First-principles data

| Formula | Space group | Theory | Plasma frequency ωp [eV] | r.m.s. Fermi speed [×10⁵ m/s] | ρ0λ product [×10⁻¹⁶ Ω m²] | Lowest plasma frequency ωp [eV] | ħω_p (max) [eV] | Figure of merit ρλ along the optimal transport axis [×10⁻¹⁶ Ω m²] |
|---|---|---|---|---|---|---|---|---|
| SnSrBa2N | P4/mmm, no. 123 | r2SCAN+rVV10 | 2.84 | 4.10 | 27.3 | 2.68 | 2.91 | 25.1 |
| PdMo5V6 | Immm, no. 71 | DFT (r2SCAN) | 4.36 | 4.57 | 12.7 | 4.08 | 4.79 | 11.0 |
| AuCoSb6 | C2/m, no. 12 | r2SCAN+rVV10 | 3.17 | 4.30 | 23.1 | 2.98 | 3.39 | 20.3 |
| Bi4ZnY2 | P-4m2, no. 115 | r2SCAN+rVV10 | 4.88 | 9.99 | 22.2 | 2.78 | 5.64 | 17.3 |
| NpPb2Na3Se6 | C2/m, no. 12 | r2SCAN+rVV10 | 1.82 | 3.20 | 53.5 | 0.69 | 2.20 | 37.5 |
| Ni2Ce3B2N3 | I4/mmm, no. 139 | DFT (r2SCAN) | 2.99 | 2.86 | 17.5 | 2.11 | 3.34 | 14.4 |
| Li4RhH4 | I4/m | DFT (r2SCAN) | 4.01 | 6.60 | 20.5 | 3.46 | 4.93 | 14.9 |
| SnGa2Ag5 | Immm, no. 71 | DFT (r2SCAN) | 6.84 | 10.5 | 11.8 | 6.23 | 7.15 | 10.7 |